DFT results

SiC [P6_3mc], (5,2) stacking fault on (0001), 4H polytype, stacking in Zhdanov notation, counted towards the silicon face
functional: PBEsol on r2SCAN geometries
potential energy offset for electrons across the fault, cation-face side minus anion-face side: -0.188 eV